{"compound": "zinc-blende ZnS", "space_group": "F-43m, No. 216", "system": "Co substitutional on Zn, doped with 6.25% cobalt", "method": "DD-r2SCANH", "M_tot per cell [μB]": 3, "largest local magnetic moment (spin contribution) [μB]": 2.614}
{"compound": "ordered Mg0.4Cd0.2Zn0.4S", "space_group": "I-4m2, No. 119", "system": "As substitutional on S (next to 2 Cd and 2 Mg), substitution level 1/25", "method": "r2SCAN+D4", "M_tot per cell [μB]": 1, "largest local magnetic moment (spin contribution) [μB]": 0.373}
{"compound": "ordered Ga0.25Al0.75Sb", "space_group": "Pmm2, No. 25", "system": "neutral Al vacancy (site 1 of 2), cell size N_atoms = 32", "method": "PBEsol", "remark": "doubtful: the moment doesn't fit the electron count, so bands are partly filled on this k-mesh", "M_tot per cell [μB]": 0.786, "largest local magnetic moment (spin contribution) [μB]": 0.048}
{"compound": "CdCN2", "space_group": "R-3m, No. 166", "system": "Ni substitutional on Cd, substitution level 1/8", "method": "PBEsol", "M_tot per cell [μB]": 2, "largest local magnetic moment (spin contribution) [μB]": 1.456}
{"compound": "ordered Mg0.4Hg0.2Zn0.4Se", "space_group": "I-4m2, No. 119", "system": "As substitutional on Se (next to 4 Mg), substitution level 1/25", "method": "PBE0", "M_tot per cell [μB]": 1, "largest local magnetic moment (spin contribution) [μB]": 0.319}
{"compound": "FeTi2O5", "space_group": "Cmcm", "system": "neutral O interstitial, 48-atom cell", "method": "LDA+U", "M_tot per cell [μB]": 26, "largest local magnetic moment (spin contribution) [μB]": 4.067}
{"compound": "CaSnN2", "space_group": "R-3m", "system": "neutral Ca-on-Sn antisite, 28-atom cell", "method": "PBEsol", "remark": "doubtful: the moment doesn't fit the electron count, so bands are partly filled on this k-mesh", "M_tot per cell [μB]": 0.743, "largest local magnetic moment (spin contribution) [μB]": 0.068}
{"compound": "Zn7S3Se4", "space_group": "R3m, No. 160", "system": "Bi substitutional on Se (site 2 of 4), substitution level 1/12", "method": "r2SCAN", "remark": "doubtful: the moment doesn't fit the electron count, so bands are partly filled on this k-mesh", "M_tot per cell [μB]": 0.556, "largest local magnetic moment (spin contribution) [μB]": 0.124}
{"compound": "Ni3PtO6", "space_group": "R3, No. 146", "system": "neutral Cu interstitial, cell size N_atoms = 40", "method": "r2SCAN+rVV10", "remark": "doubtful", "M_tot per cell [μB]": 1, "largest local magnetic moment (spin contribution) [μB]": 1.644}
{"compound": "hexagonal WO3", "space_group": "P6/mmm", "system": "Mn substituting for W, 16.7% Mn", "method": "SCAN+rVV10", "remark": "doubtful: the moment doesn't fit the electron count, so bands are partly filled on this k-mesh", "M_tot per cell [μB]": 4.778, "largest local magnetic moment (spin contribution) [μB]": 2.452}
{"compound": "tetragonal CuSrO2", "system": "Ni substitutional on Cu, substitution level 1/8", "method": "HSE06", "remark": "doubtful", "M_tot per cell [μB]": 1}
{"compound": "UBaO4", "space_group": "Pbcm, No. 57", "system": "neutral F interstitial, cell size N_atoms = 24", "method": "SOGGA11", "M_tot per cell [μB]": 1, "largest local magnetic moment (spin contribution) [μB]": 0.501}
{"compound": "AlFeCrW", "space_group": "F-43m, No. 216", "system": "Ga substitutional on Al, substitution level 1/8", "method": "r2SCAN", "remark": "doubtful", "M_tot per cell [μB]": 8.048}
{"compound": "rhombohedral perovskite NbKO3", "system": "In substitutional on Nb, substitution level 1/7", "method": "HSE06", "remark": "doubtful", "M_tot per cell [μB]": 2}
{"compound": "La6SiGe2Se3", "space_group": "C2/m, No. 12", "system": "neutral Ge vacancy, cell size N_atoms = 36", "method": "r2SCAN", "M_tot per cell [μB]": 0.003, "largest local magnetic moment (spin contribution) [μB]": 0.048}
{"compound": "tetragonal HgAg2I4", "system": "neutral Hg antisite on the Ag site (site 1 of 2), cell size N_atoms = 35", "method": "r2SCAN", "M_tot per cell [μB]": 0.999, "largest local magnetic moment (spin contribution) [μB]": 0.336}